r2SCAN gives the (100) CaBa8 surface (I4/mmm) (19.1 Å thick layer) an average nearest-neighbour interatomic distance of 4.285 Å, a separation of the film's two opposite outermost atomic planes of 17.55 Å and a minimum distance between any two atoms of 4.189 Å.
PBEsol gives a (100) film of BaPd2Sb2 (about 7 Å thick, with Cu for the outermost Pd) an average nearest-neighbour interatomic distance of 2.782 Å, a vertical distance between the top and bottom atoms of 5.012 Å and a nearest-neighbour separation between a substitutional atom and the host film of 2.563 Å.
PBEsol predicts that the (100) surface of MgCe2Ni2 (P4/mbm) (11.2 Å film) has an average nearest-neighbour interatomic distance of 2.678 Å, a separation of the film's two opposite outermost atomic planes of 9.838 Å and a minimum distance between any two atoms of 2.567 Å.
r2SCAN predicts that the (001) InPd surface (P213) (10.4 Å thick layer) has an average nearest-neighbour interatomic distance of 2.706 Å, a separation of the film's two opposite outermost atomic planes of 8.700 Å and a minimum distance between any two atoms of 2.651 Å.